Computed values

Crystal	Symmetry	Case	Theory	Remark	Result
underdense amorphous InGaZnO$_4$ of density 5.53 g/cm³	-	Ga atom (bonded to 4 O; 3.99 Å from the defect) at an O vacancy holding two H (charge +2; as one H on metal and a hydroxyl; the missing O was bonded to 2 In, 1 Ga and 1 Zn; nearest metals Ga at 1.7 Å, Zn at 2.0 Å, In at 2.6 Å, In at 2.9 Å and Ga at 3.1 Å)	r²SCAN	such values missed their lab check; a learned potential made the glass	⁷¹Ga quadrupole coupling constant (C_Q) -18.0 MHz; asymmetry parameter of the nuclear quadrupole interaction 0.80
SiO$_2$(101) (α-cristobalite) terminated by 2.4 OH and 2.4 trimethylsilyloxy groups per nm²	-	band of the antisymmetric Si-O stretch of O bonded to two Si (the higher in wavenumber of 2 such; one mode per cell), lateral cell size 1.6 nm²	PBEsol	not checked against measurements; one of several forms of this termination; rough, from few k-points	per-cell infrared absorption intensity summed over x and y in the surface plane 90 km/mol
Cu$_2$O(100) with bridging OH at an areal density of 5.6/nm², standing in for copper's native oxide	-	acetylacetone (enol) adsorbed, 1.43 nm² surface unit cell, gas-phase pressure of 10 Pa	transition-state theory on rev-vdW-DF2//r2SCAN+rVV10	not checked against measurements	log10(θ) at adsorption-desorption equilibrium for the intact molecule, 250 °C, reactions ignored -7.2
aqueous cleavage of the Si-Cl bond of Si(OSiH3)3-Cl (a cluster model of SiO2 with leftover Cl) by water (helped by HF)	-	explicit solvation by 3 further H2O, 1 mol dm⁻³ etchant, direct mechanism involving no adduct, as an alternative to the lowest route found	ωB97M-V/C-PCM//B3LYP-D4	this method missed its lab check	Δ‡G at 25 °C (greatest increase from the reactants or any preceding local minimum) 64.8 kJ mol⁻¹
MgO(2 1 1) surface	Fm-3m	15.4 Å slab cut with a step profile, in-plane cell lengths 5.93 and 7.27 Å, Mg lying 1.45 Å inward of the outermost atom	r²SCAN	-	net Bader charge 1.66 e; minimum Mg-O distance 2.037 Å
Si(111), with one OH on each top Si atom	-	Si atom (in C3H9Si; bonded to 3 C, and to O of the surface) of the adsorbed product of the step O-H* + SiMe3(NMe2) → O-SiMe3* + HNMe2, coverage 0.87 per nm²	HSE06 ΔSCF on r2SCAN+rVV10 geometries	not checked against measurements; an idealized termination; the product may have lower forms	Si 2p3/2 binding energy shift with respect to Si bound to one N and 3 C in gaseous (dimethylamino)trimethylsilane -0.52 eV
one HF molecule on free-standing nanoporous monolayer h-BN (one six-atom ring removed, 6 rim atoms each terminated by one H)	-	-	r2SCAN+rVV10	r2SCAN+rVV10 missed its lab check on the few such cases measured	permeation transition-state energy relative to the gas phase 0.46 eV; energy of physisorption (negative if energetically favourable) -0.300 eV; activation energy for permeation from the physisorbed state 0.76 eV
wurtzite AlN with Zn on 33.3% of the cation sites and V on 16.7% of the cation sites	-	stress-free, one quasi-random Al24Zn16V8N48 cell	r²SCAN	not checked against measurements	a-axis length 3.172 Å; lattice constant c 5.072 Å
elementary step CH$_3$OH* → CH$_3$* + OH* on Si-terminated PtSi(011) (b < a < c setting)	-	-	optB88-vdW//rev-vdW-DF2	the same calculation in rev-vdW-DF2 missed its lab check	energy barrier for the surface reaction from the adsorbed initial state 0.73 eV; TS energy vs. gas-phase reactant -0.08 eV
MeNH2 adsorbed on bare TiN(100)	-	molecular adsorbate, areal density 0.86 nm⁻²	r2SCAN+rVV10	the program warned about an electronic state	deformation energy of the substrate 0.07 eV; distortion energy of the adsorbate, E$_{dist}$,ads 0.01 eV; interaction energy (E$_{int}$) of the distorted fragments, adsorbate and surface -1.20 eV; nonlocal correlation contribution to the adsorption energy (dispersion) -0.24 eV
surface reaction chd(ads) → cyclo[CH$_2$CHCHCHCHCH](ads) + H(ads) on Ru(0001)	-	chd: 1,3-cyclohexadiene	harmonic transition-state theory on rev-vdW-DF2	this method missed its lab check on barriers	log10 of the forward rate coefficient in s⁻¹ at 200 °C 13.0; log10 of the forward rate coefficient in s⁻¹ at 300 °C 13.1; log10 of the forward rate coefficient in s⁻¹ at 400 °C 13.1; log10 of the reverse reaction rate per site in s⁻¹ at unit coverages and 300 °C 5.3; log10 of the reactive sticking coefficient at 300 °C 0.0
HCOOH* → HCOO* + H* on Mo(110) precovered with 10.7 O/nm²	-	simulation cell of 1.12 nm² in the surface plane	harmonic transition-state theory on optB88-vdW//rev-vdW-DF2	the same calculation in rev-vdW-DF2 missed its lab check on clean surfaces' barriers; the layer has a lower arrangement that the search missed; counts from the reactant's rearranged layer; the top may be too high, as its layer is in a higher form than the reactant's; any barrier to entering the layer is left out	log10 of the reactive uptake coefficient at 300 °C, excluding site blocking by the layer -2.3
gaseous NiH(dmap)	-	name: (1-dimethylamino-2-propoxo)hydridonickel	B2GP-PLYP-D3(BJ)//ωB97X-D3(BJ)	the singlet is spin-contaminated, so the true gap may differ much	singlet–triplet electronic energy gap (E$_S$ − E$_T$) 0.47 eV
gaseous Y(NH2)3	-	name: triamidoyttrium	B2GP-PLYP-D3(BJ)//ωB97X-D3(BJ)	not checked against measurements	vertical ionization energy 8.48 eV; AIE 8.05 eV; EA_adiab 0.24 eV; VDE of the anion 0.51 eV
gaseous Ca(allyl)	-	name: (allyl)calcium	binary-encounter-Bethe (BEB) theory on Hartree-Fock orbitals with an ωB97M-V threshold	not checked against measurements	total electron-impact ionization cross section Q$_{ion}$(8 eV) 2.34 Å²; total electron-impact ionization cross section Q$_{ion}$(10 eV) 3.93 Å²; total electron-impact ionization cross section Q$_{ion}$(12 eV) 5.07 Å²; total electron-impact ionization cross section Q$_{ion}$(15 eV) 6.59 Å²; total electron-impact ionization cross section Q$_{ion}$(20 eV) 8.78 Å²; total electron-impact ionization cross section Q$_{ion}$(30 eV) 11.3 Å²
a-Ta$_2$O$_5$ with an OH site density of 4.7 sites/nm²	-	tetrakis(dimethylamido)hafnium adsorbed on a full inhibitor layer of acetylacetone (enol) (bound by Hacac + OH* → C5H7O2* + H2O; 3.1 per nm²), lateral cell area: 1.27 nm²	optB88-vdW//r2SCAN+rVV10	not checked against measurements; one patch of a glass that a learned potential made; the slab has a lower form	adsorption energy for molecular (undissociated) adsorption, negative if favorable -1.13 eV